Within harmonic transition-state theory on optB88-vdW//rev-vdW-DF2, the reaction Al(CH3CH(CH2)CH3)Cl* → AlCl* + CH3CH(CH2)CH3* on Al/Cu-terminated θ-CuAl2(101) (remark: the same calculation in rev-vdW-DF2 missed its lab check on barriers) is found to have a log10 of the rate constant of the forward reaction in s⁻¹ at 200 °C of 4.8, a log10 of the rate constant of the forward reaction in s⁻¹ at 300 °C of 6.2, a log10 of the rate constant of the forward reaction in s⁻¹ at 400 °C of 7.1 and a log10 of the reverse rate constant in s⁻¹ at 300 °C, per site at unit coverages of 7.4.

Within r2SCAN, the Al interstitial in quartz-type GeO2 (in the lowest form on its migration path) (remark: a rival form or path lies close; not checked against measurements) is found to have a lowest principal value of the defect elastic dipole, q = +3, Fermi energy at the valence-band maximum (expansion positive) of -1.6 eV, an intermediate principal value of the force dipole tensor (elastic dipole, positive for dilation of the crystal) in the +3 charge state, E_F at the valence band top of -0.3 eV and a P_max(q = +3, E_F = E_VBM), largest eigenvalue of the elastic dipole tensor (positive = expansion) of 3.0 eV.

V_O near the Al2O3/InAs(001) interface (In-terminated InAs) (1.8 Å into the amorphous Al2O3 from interface 2, the lower cation-terminated (001) face of InAs against Al2O3, at a site bonded to 3 Al, Fermi level at the VBM of InAs, against O2 molecules) was studied in HISS (remark: one site in one model; not checked against measurements), where its E^f (q = 0) equals 6.53 eV.

Within r²SCAN+rVV10, atomic N on OCH3-covered α-cristobalite SiO2(101) (4.9 per nm²) (coverage 0.61 per nm²) (remark: at best metastable, as a reacted form is lower in r2SCAN+rVV10) is found to have an energy cost of deforming the surface to its adsorbed geometry of 0.01 eV, an interaction term of the adsorption energy, with adsorbate and surface in their deformed geometries of -0.10 eV, a nonlocal dispersion contribution to the adsorption energy of -0.08 eV and a zero-point energy change upon adsorption (ΔZPE) of 0.01 eV.